Crystal	Space group	System	Functional	Result	experiment
IrSrO₆I	P312	-	GGA-PBEsol	Debye characteristic temperature from elastic data 357.8 K	-
CdZn4Al2	C2/m	-	HSE	calculated energy gap 0.00 eV	-
Au₄AgBa₂As₃	P-4m2	cell parameters taken from Ba₂AgAu₄Sb₃	r²SCAN	electronic density of states near the Fermi level (within about 0.2 eV) 0.332 states/eV per atom	-
PdP2O6	Pmna	+3% uniaxial strain along [100]	MACE-MPA-0 (machine-learned potential)	softest optical mode frequency at q = 0 (negative if unstable) 54.82 cm⁻¹	-
1T-VSe₂	-	(0001) in-plane biaxial strain of -1.6%	rVV10	magnetic moment 0.21 μB per atom	-
Al₃PAsSb	Cm	P = 0.5 GPa	GGA-PBEsol	softest optical mode frequency at q = 0 (negative if unstable) 71.90 cm⁻¹; lattice thermal conductivity (κxx + κyy + κzz)/3 at 300 K 27.80 W/(m·K); κl,avg (300 K, no isotope scattering) 28.17 W/(m·K)	-
AgGaCl3Br	P1	-	GGA-PBEsol	softest optical mode frequency at q = 0 (negative if unstable) 25.87 cm⁻¹; mean high-frequency relative permittivity 3.138; long-wavelength refractive index n∞ averaged over polarisation directions 1.772	-
hexagonal Mn3Ge	P63/mmc	+2.4% biaxial strain in the (0001) plane, other dimensions held	r2SCAN+rVV10	magnetic moment 2.74 μB per atom	unstrained Mn3Ge (D0_22, I4/mmm): saturation moment per atom = 0.23 μB (298 K, composition Mn3.4Ge)
rhombohedral NbKO₃	-	+1% (10-10) biaxial strain, out-of-plane dimension fixed	PET-OMat-S (machine-learned potential)	E_strained − E_unstrained 1.764 meV per atom; direction-averaged in-plane stress σip (positive for tension) 2.040 GPa	-
InHg₂AgSeS₃	Cm	-	r²SCAN	highest zone-center phonon frequency of the computed cell 312.3 cm⁻¹; E_mix (ref. AgHg₂InS₄ and AgHg₂InSe₄, both Cm) 2.524 meV per atom	-
Nb₂C	P-3m1	(10-10) in-plane biaxial strain of +1.6%	LAK	electronic density of states near the Fermi level (within about 0.2 eV) 0.288 states/eV per atom; avg. Fermi velocity vF 3.686 10⁵ m/s; E_strained − E_unstrained 8.036 meV per atom; direction-averaged in-plane stress σip (positive for tension) 6.038 GPa	-
PtAgMo	I4mm	-	r²SCAN	ab-plane electron-phonon resistivity at 300 K 21.85 μΩ·cm; c-axis resistivity due to electron-phonon scattering at 300 K 24.22 μΩ·cm; EPC constant λ 0.690; 300 K electron mean free path 6.443 nm	-